NiIrSn in P6_3/mmc, (0001)-oriented surface, non-spin-polarized / r²SCAN / surface energy per unit area 0.89 J/m²